Relaxed structures from a DFT study of N on B's site next to N on B's site in BN (P63/mmc); at the measured lattice

They can include metastable forms, forms that only their symmetry keeps from distorting, and reference structures, such as a clean host or a free molecule. Many lattices were held, and may come from another functional. Learned potentials proposed many of the starting structures, and made any amorphous part.

A supercell with the defect (82 B and 86 N atoms), relaxed in r2SCAN:
168
Lattice="-8.764 6.5056 -6.661 -8.764 6.5056 6.661 8.764 6.5056 -6.661" pbc="T T T"
N 0.015 11.585 -11.597
B -1.235 12.313 -11.622
N -1.232 13.758 -11.638
B -6.258 9.399 -8.328
B -3.754 9.4 -8.326
B -1.248 9.4 -8.312
B 1.258 9.401 -8.25
N -5.006 10.122 -8.325
N -2.501 10.123 -8.321
N 0.003 10.123 -8.291
B -5.006 11.568 -8.324
B -2.502 11.568 -8.317
B 0.002 11.568 -8.299
N -6.258 12.291 -8.325
N -3.754 12.291 -8.32
N -1.25 12.291 -8.313
B -6.256 13.738 -8.326
B -3.757 13.738 -8.322
B -1.251 13.737 -8.32
N -5.006 14.459 -8.335
N -2.502 14.46 -8.323
B -5.008 15.904 -8.315
N -6.259 16.628 -8.337
B 3.754 9.397 -8.224
N 2.505 10.123 -8.191
N -5.057 15.889 -5.268
N -8.711 13.778 -5.063
N -6.242 5.014 -4.999
N -3.758 5.055 -5.03
N -1.252 5.081 -5.01
N 1.256 5.085 -4.989
N 3.769 5.085 -4.982
N 6.279 5.084 -4.977
B -7.491 5.763 -4.979
B -5.005 5.764 -5.015
B -2.504 5.793 -5.012
B 0.003 5.808 -4.995
B 2.513 5.809 -4.981
B 5.023 5.808 -4.976
N -7.486 7.219 -5.011
N -5.008 7.219 -5.021
N -2.505 7.24 -5.002
N 0.001 7.255 -4.987
N 2.512 7.255 -4.973
N 5.024 7.255 -4.97
B -8.738 7.963 -4.998
B -6.248 7.958 -5.01
B -3.757 7.957 -5.009
B -1.255 7.976 -4.993
B 1.257 7.979 -4.978
B 3.767 7.979 -4.972
B 6.278 7.979 -4.977
N -8.738 9.418 -5.007
N -6.248 9.41 -4.998
N -3.756 9.41 -4.994
N -1.258 9.427 -4.993
N 1.254 9.426 -4.977
N 3.768 9.426 -4.972
B -9.991 10.148 -5.004
B -7.489 10.15 -5.012
B -5.002 10.136 -4.976
B -0.001 10.148 -4.987
B 2.511 10.149 -4.977
B -2.513 10.152 -4.998
N -9.986 11.598 -5.019
N -7.482 11.607 -5.028
N -2.522 11.611 -5.008
N -0.006 11.596 -4.993
B -8.732 12.329 -5.04
B -6.226 12.329 -4.989
B -3.782 12.336 -4.98
B -1.262 12.319 -5.007
N -6.204 13.781 -5.004
N -3.803 13.794 -4.997
N -1.279 13.764 -5.02
B -9.977 14.485 -5.038
B -7.446 14.509 -5.031
B -2.536 14.494 -5.014
N -9.972 15.928 -5.023
N -7.454 15.95 -5.003
B -8.72 16.658 -4.985
N -5.002 11.585 -4.942
N -5.018 14.529 -4.585
N -6.214 16.604 -4.585
B 0.001 2.893 -1.665
N -1.251 3.616 -1.663
N 1.254 3.617 -1.668
B -1.25 5.062 -1.667
B 1.255 5.063 -1.668
N -2.503 5.784 -1.666
N 0.002 5.785 -1.672
B -7.51 7.229 -1.654
B -5.006 7.229 -1.657
B -2.502 7.23 -1.669
B 0.003 7.232 -1.67
N -8.762 7.954 -1.664
N -6.258 7.953 -1.66
N -3.754 7.953 -1.668
N -1.25 7.954 -1.671
N 1.254 7.954 -1.668
B -11.266 9.4 -1.668
B -8.761 9.399 -1.669
B -6.258 9.399 -1.661
B -3.754 9.399 -1.663
B -1.25 9.4 -1.666
B 1.256 9.4 -1.666
N -12.517 10.123 -1.664
N -10.013 10.123 -1.671
N -7.51 10.123 -1.666
N -5.006 10.122 -1.657
N -2.503 10.123 -1.663
N 0.001 10.123 -1.664
B -15.022 11.565 -1.664
B -12.518 11.567 -1.67
B -10.013 11.569 -1.67
B -7.509 11.569 -1.654
B -2.503 11.568 -1.65
B 0.002 11.567 -1.661
N -13.77 12.291 -1.666
N -11.265 12.291 -1.671
N -8.761 12.292 -1.662
N -1.251 12.291 -1.654
B -13.77 13.735 -1.667
B -11.265 13.736 -1.668
B -1.252 13.737 -1.651
N -15.022 14.459 -1.666
N -12.517 14.459 -1.668
N -10.013 14.46 -1.659
B -2.504 2.894 -1.639
N -3.756 3.615 -1.622
B -6.258 5.057 -1.601
B -3.755 5.06 -1.642
N -7.51 5.784 -1.635
N -5.006 5.784 -1.638
B -5.006 11.568 -1.639
N -6.257 12.292 -1.631
N -3.755 12.291 -1.632
B -8.759 13.738 -1.648
B -6.255 13.739 -1.59
B -3.758 13.739 -1.598
N -7.509 14.461 -1.612
N -2.503 14.46 -1.632
N -5.006 14.458 -1.529
B -2.48 5.812 1.65
N -2.473 7.258 1.641
N -11.289 9.424 1.633
B -12.542 10.124 1.575
B -10.024 10.144 1.649
N -2.483 2.921 1.674
B -3.74 3.643 1.678
N -6.254 5.09 1.679
N -3.738 5.09 1.668
B -7.512 5.811 1.67
B -4.996 5.811 1.671
N -7.517 7.257 1.663
N -4.995 7.258 1.665
B -8.777 7.977 1.652
B -6.255 7.978 1.666
B -3.734 7.977 1.656
N -8.771 9.422 1.659
N -6.252 9.424 1.667
N -3.732 9.423 1.66
B -7.51 10.145 1.667
B -4.992 10.145 1.67
B -2.473 10.144 1.661
N -7.511 5.785 4.999
B -7.511 7.23 4.997
N -8.763 7.953 4.999

A supercell with the defect (170 B and 174 N atoms), relaxed in r2SCAN:
344
Lattice="7.512 -4.3371 13.322 8.764 2.1685 -13.322 -6.26 15.1797 0" pbc="T T T"
B 7.513 5.786 -11.654
B 6.26 7.954 -11.657
N 6.26 9.4 -11.657
B 5.008 10.123 -11.656
N 5.009 11.569 -11.657
B 3.757 12.293 -11.655
N 3.757 13.738 -11.651
N 7.514 2.896 -11.646
B 8.766 3.619 -11.648
B 2.506 14.462 -11.65
N 2.506 15.907 -11.644
B 11.268 0.724 -8.326
N 7.512 1.446 -8.326
N 10.016 1.447 -8.326
B 5.009 2.892 -8.33
B 7.513 2.892 -8.327
B 10.016 2.892 -8.326
N 6.261 3.615 -8.327
N 8.764 3.615 -8.325
B 6.26 5.061 -8.327
B 8.764 5.061 -8.326
N 5.008 5.783 -8.326
N 7.512 5.784 -8.326
B 5.009 7.229 -8.326
B 7.513 7.23 -8.327
N 3.757 7.952 -8.326
N 6.261 7.952 -8.326
B 3.757 9.398 -8.326
B 6.261 9.398 -8.327
N 2.504 10.121 -8.326
N 5.009 10.121 -8.327
N 7.513 10.121 -8.328
B 2.505 11.566 -8.326
B 5.009 11.567 -8.327
N 1.252 12.289 -8.326
N 3.756 12.289 -8.326
N 6.26 12.289 -8.328
B 1.252 13.735 -8.327
B 3.757 13.735 -8.327
N 2.504 14.458 -8.326
N 5.008 14.458 -8.326
B 0 15.903 -8.328
B 2.504 15.903 -8.327
N 6.25 0.733 -4.997
N 8.764 0.73 -4.995
N 11.275 0.729 -4.987
B 4.998 1.457 -5.007
B 7.509 1.453 -4.995
B 10.019 1.452 -4.993
B 12.525 1.452 -4.969
N 2.498 2.877 -5.027
N 5.007 2.899 -5.005
N 7.513 2.899 -4.994
N 10.02 2.898 -4.994
B 3.754 3.614 -5.008
B 6.263 3.624 -4.997
B 8.768 3.623 -4.995
B 11.274 3.622 -4.994
N 3.755 5.06 -4.998
N 6.264 5.072 -4.994
N 8.768 5.071 -4.997
B 2.501 5.777 -5.006
B 5.01 5.791 -4.995
B 7.518 5.799 -4.996
B 10.02 5.795 -4.997
N 2.504 7.228 -4.997
N 5.015 7.24 -4.995
N 7.523 7.249 -5
N 10.021 7.243 -4.993
B 1.253 7.957 -4.997
B 3.759 7.958 -4.996
B 6.27 7.97 -5
B 8.776 7.978 -5.004
N 1.253 9.406 -4.995
N 3.764 9.407 -4.997
N 6.279 9.419 -5.007
N 8.786 9.433 -5.018
B -0.001 10.133 -4.995
B 2.509 10.13 -4.996
B 5.021 10.133 -5.004
B 7.535 10.15 -5.025
N -0.005 11.581 -4.996
N 2.511 11.577 -4.996
N 5.03 11.58 -5.007
N 7.557 11.599 -5.045
B -1.261 12.307 -5.005
B 1.253 12.299 -4.996
B 3.77 12.298 -5
B 6.291 12.303 -5.024
N 1.246 13.746 -4.998
N 3.769 13.744 -4.998
N 6.294 13.746 -5.015
N -1.279 13.752 -5.015
B -0.014 14.468 -5.005
B 2.507 14.464 -4.996
B 5.028 14.464 -5
N -2.528 15.918 -5.026
N 8.764 -0.723 -1.666
N 11.269 -0.722 -1.665
B 3.754 0.723 -1.653
B 6.26 0.723 -1.666
B 8.764 0.723 -1.666
B 11.269 0.723 -1.663
B 13.773 0.724 -1.652
N 5.008 1.446 -1.666
N 7.512 1.446 -1.666
N 10.016 1.446 -1.666
N 12.52 1.447 -1.661
B 2.503 2.89 -1.654
B 5.008 2.891 -1.665
B 7.512 2.891 -1.665
B 10.016 2.892 -1.665
B 12.52 2.892 -1.663
N 1.252 3.614 -1.651
N 3.756 3.614 -1.667
N 6.26 3.615 -1.666
N 8.764 3.615 -1.666
N 11.268 3.615 -1.666
B 1.252 5.059 -1.662
B 3.756 5.06 -1.666
B 6.261 5.061 -1.665
B 8.765 5.061 -1.665
B 11.268 5.061 -1.665
N 0 5.783 -1.664
N 2.505 5.783 -1.667
N 5.009 5.783 -1.666
N 7.513 5.784 -1.666
N 10.016 5.784 -1.665
B 0 7.229 -1.665
B 2.505 7.229 -1.666
B 5.009 7.229 -1.665
B 7.513 7.23 -1.665
B 10.017 7.23 -1.663
N -1.252 7.952 -1.666
N 1.253 7.952 -1.666
N 3.757 7.952 -1.666
N 6.261 7.953 -1.666
N 8.765 7.953 -1.666
N 11.268 7.952 -1.661
B -1.252 9.398 -1.665
B 1.252 9.397 -1.665
B 3.757 9.398 -1.666
B 6.262 9.399 -1.666
B 8.766 9.399 -1.661
N -2.504 10.121 -1.665
N 0 10.12 -1.665
N 2.505 10.12 -1.666
N 5.009 10.121 -1.666
N 7.513 10.122 -1.665
B -2.505 11.567 -1.659
B 0 11.566 -1.663
B 2.505 11.566 -1.665
B 5.01 11.567 -1.666
B 7.515 11.568 -1.658
N -1.252 12.289 -1.661
N 1.252 12.289 -1.665
N 3.757 12.289 -1.666
N 6.261 12.29 -1.664
B -1.253 13.735 -1.659
B 1.252 13.734 -1.665
B 3.757 13.734 -1.665
B 6.262 13.735 -1.66
N 0 14.457 -1.666
B 15.028 -1.443 -1.609
N 13.773 -0.721 -1.647
B 1.248 0.721 -1.582
N 2.502 1.445 -1.642
B 0.001 2.887 -1.617
N 10.017 10.122 -1.648
N -3.756 12.29 -1.648
N 8.766 12.29 -1.635
B -3.76 13.737 -1.615
N -2.505 14.458 -1.648
N 10.017 -1.444 1.665
N 12.521 -1.442 1.667
B 3.758 -0.719 1.672
B 6.261 -0.721 1.666
B 8.765 -0.722 1.665
B 11.269 -0.721 1.665
B 13.773 -0.719 1.669
N 1.254 0.728 1.68
N 3.758 0.727 1.671
N 6.261 0.725 1.665
N 8.765 0.724 1.665
N 11.269 0.725 1.665
N 13.773 0.726 1.667
B 2.506 1.45 1.673
B 5.01 1.449 1.667
B 7.513 1.448 1.665
B 10.017 1.447 1.665
B 12.521 1.448 1.665
N 0.001 2.896 1.673
N 2.506 2.896 1.669
N 5.01 2.895 1.665
N 7.514 2.894 1.665
N 10.017 2.893 1.665
N 12.52 2.894 1.665
B 1.253 3.618 1.669
B 3.758 3.618 1.666
B 6.262 3.617 1.665
B 8.765 3.617 1.665
B 11.268 3.617 1.665
N -1.252 5.064 1.666
N 1.253 5.064 1.666
N 3.758 5.064 1.665
N 6.262 5.063 1.665
N 8.765 5.063 1.665
N 11.268 5.063 1.666
B 0 5.787 1.666
B 2.506 5.787 1.665
B 5.01 5.786 1.665
B 7.514 5.786 1.665
B 10.017 5.786 1.666
N 0 7.232 1.665
N 2.505 7.232 1.665
N 5.01 7.232 1.665
N 7.514 7.232 1.665
N 10.017 7.232 1.665
B -1.252 7.955 1.665
B 1.252 7.955 1.665
B 3.757 7.955 1.665
B 6.262 7.955 1.665
B 8.766 7.956 1.665
N -1.252 9.4 1.665
N 1.253 9.4 1.665
N 3.758 9.4 1.665
N 6.262 9.401 1.665
N 8.766 9.402 1.667
B -2.503 10.123 1.666
B 0.001 10.123 1.665
B 2.505 10.122 1.666
B 5.01 10.123 1.665
B 7.514 10.124 1.667
N -2.503 11.569 1.668
N 0.001 11.568 1.665
N 2.505 11.567 1.664
N 5.01 11.568 1.665
N 7.514 11.57 1.67
B -3.755 12.292 1.673
B -1.251 12.291 1.667
B 1.253 12.29 1.666
B 3.757 12.29 1.666
B 6.262 12.292 1.667
B 8.766 12.293 1.675
N -3.754 13.738 1.678
N -1.251 13.737 1.668
N 1.253 13.736 1.664
B -5.006 14.462 1.677
N 12.521 -2.89 4.994
B 5.008 -1.445 4.996
B 7.512 -1.449 4.995
B 10.016 -1.446 4.992
N 3.756 -0.722 4.997
N 6.26 -0.723 4.997
N 8.764 -0.723 4.996
N 11.269 -0.722 4.993
B 3.756 0.724 4.996
B 6.26 0.722 4.997
B 8.764 0.722 4.995
B 11.268 0.723 4.994
N 2.504 1.447 4.997
N 5.008 1.446 4.997
N 7.512 1.446 4.996
N 10.016 1.446 4.996
B 2.504 2.892 4.996
B 5.008 2.892 4.996
B 7.512 2.891 4.996
B 10.017 2.892 4.996
N 1.252 3.615 4.996
N 3.756 3.615 4.996
N 6.26 3.615 4.996
N 8.764 3.615 4.997
B 1.253 5.061 4.995
B 3.756 5.061 4.996
B 6.26 5.06 4.996
B 8.764 5.061 4.996
N 0.001 5.784 4.995
N 2.505 5.783 4.996
N 5.008 5.783 4.997
N 7.512 5.783 4.996
B 0.001 7.23 4.995
B 2.504 7.23 4.996
B 5.008 7.23 4.998
B 7.512 7.229 4.996
N 1.253 7.952 4.997
N 3.756 7.952 4.999
N 6.26 7.952 4.997
B -1.25 9.399 4.994
B 1.254 9.399 4.996
B 3.754 9.399 4.998
B 6.259 9.398 4.997
N 0.001 10.121 4.994
N 2.504 10.12 4.985
N 5.008 10.121 4.999
N 7.512 10.121 4.997
B -2.503 11.567 4.995
B 0.003 11.567 4.996
B 2.502 11.565 5.006
B 5.007 11.566 4.994
N -1.252 12.29 4.997
N 1.252 12.289 4.983
N 3.757 12.289 4.997
N 2.451 11.545 8.046
B 9.991 -2.896 8.234
N 7.524 -1.499 8.323
B 6.272 -0.753 8.342
B 8.763 -0.749 8.309
N 3.763 0.728 8.335
N 6.277 0.702 8.314
N 8.759 0.704 8.305
B 5.021 1.439 8.324
B 7.516 1.442 8.315
N 2.509 2.9 8.326
N 5.016 2.891 8.324
N 7.514 2.893 8.325
B 3.763 3.62 8.326
B 6.262 3.624 8.326
N 3.759 5.07 8.331
N 6.256 5.076 8.326
B 2.508 5.794 8.347
B 5.002 5.807 8.324
N 4.991 7.265 8.315
B 1.282 7.984 8.337
B 3.729 7.989 8.341
N 1.303 9.435 8.321
N 3.708 9.447 8.325
B 4.976 10.145 8.311
B 0.059 10.162 8.3
N 0.052 11.602 8.322
B -1.217 12.308 8.34
N 5.014 -1.438 8.383
N 2.508 7.241 8.378
N 7.554 -2.92 8.732
N 2.492 10.184 8.732
N 6.261 -0.723 11.672
B 6.261 0.722 11.661
N 5.008 1.446 11.656
B 5.008 2.892 11.656
N 3.756 3.615 11.656
B 3.756 5.061 11.659
B 2.504 7.23 11.67
B 1.256 9.401 11.713
N 7.512 -2.89 11.776
N 2.505 10.12 11.776
